Crystal, Case, Functional, Remark, Result
α-cristobalite SiO2 cut along the (101) plane and hydroxylated to 4.9 Q³ Si–OH groups per nm², "etch step (*O)3Si(CF3) + HCl(g) → (*O)3SiCl + CHF3(g) (HCl replacing CF3), 1.63 nm² cell", HSE06-D3(BJ)//r²SCAN+rVV10 with a ωB97M-V cluster correction, not checked against measurements, reactant adsorption energy (negative if bound) -0.29 eV; net energy change from isolated reactants to isolated products -1.33 eV; reaction energy from separated reactants to adsorbed products -1.65 eV; energy required to desorb the volatile reaction product 0.32 eV
"fluorinated α-Al2O3(0001), with 5.1 terminal F and 5.1 bridging F per nm²", "etch step *AlF2 + HF(g) → *AlF2-F + H (on 1 O) (HF splitting its H-F bond), 1.37 nm² cell", r²SCAN+rVV10, not checked against measurements, reactant adsorption energy (negative if bound) -0.92 eV